DFT results

DFT-r2SCAN predicts that an O atom (bonded to 2 In and 2 Zn at 2.01 to 2.22 Å) in amorphous phase of InGaZnO4 (270 K/ps quench) (defect-free, melt-quenched sample 8) (remark: such values missed their lab check; a learned potential made the glass) has a C_Q (e²qQ/h) of ¹⁷O of 1.37 MHz and an asymmetry parameter of the nuclear quadrupole interaction of 0.70.